Calculated properties

r2SCAN+rVV10 predicts that AgGaSiTe4 (I-4) has a calculated band gap of 1.5 eV.